Calculated properties

With r2SCAN, we obtain for PbIr in P6_3/mmc an enthalpy of formation of 0.20 eV per atom.
Calculations on Ni8O7 in Pmmm with r2SCAN yield an enthalpy of formation of -1.00 eV per atom.
Calculations on Sc4SeS4 in I4/m with r2SCAN yield an enthalpy of formation of -2.15 eV per atom.
Calculations on VThN2 in Pnma with r2SCAN yield an enthalpy of formation of -1.52 eV per atom.
Calculations on Ni24Pt7AuGe30SiB in P1 with r2SCAN yield an enthalpy of formation of -0.28 eV per atom.
With PBEsol, we obtain for Pt2GaO6 in P42/mnm an enthalpy of formation of -0.94 eV per atom.
Calculations on TiBi6O14 in R32 with r2SCAN yield an enthalpy of formation of -1.34 eV per atom.
With r2SCAN+rVV10, we obtain for InKGe4Se10 in I-4 an enthalpy of formation of -0.46 eV per atom.